Simulation summary

Ba2Pt6SiB (space group R-3m, #166) by r2SCAN => electrons per atom (filled shells, Ba 5p) 6.0, band centre from the Fermi level (filled shells, Ba 5p) -13.04 eV, electrons per atom (filled shells, Pt 5d) 9.1, band centre from the Fermi level (filled shells, Pt 5d) -3.25 eV, electrons per atom (filled shells, Si 3p) 3.0, band centre from the Fermi level (filled shells, Si 3p) -4.09 eV
Na2MgZr2Se6 (space group C2/m) by r2SCAN+rVV10 => electrons per atom (filled shells, Zr 4d) 2.6, electrons per atom (filled shells, Se 4p) 4.9, band centre from the valence band top (filled shells, Se 4p) -2.17 eV
MgIrGe (space group P4/nmm, #129) by r2SCAN => electrons per atom (filled shells, Ir 5d) 8.2, band centre from the Fermi level (filled shells, Ir 5d) -3.47 eV, electrons per atom (filled shells, Ge 4s) 1.6, band centre from the Fermi level (filled shells, Ge 4s) -9.47 eV, electrons per atom (filled shells, Ge 4p) 3.4, band centre from the Fermi level (filled shells, Ge 4p) -4.04 eV
Re2OBr8 (space group P-1) by r2SCAN+rVV10 => electrons per atom (filled shells, Re 5d) 5.0, band centre from the Fermi level (filled shells, Re 5d) -3.61 eV, electrons per atom (filled shells, O 2p) 4.6, band centre from the Fermi level (filled shells, O 2p) -6.36 eV, electrons per atom (filled shells, Br 4p) 5.2, band centre from the Fermi level (filled shells, Br 4p) -2.67 eV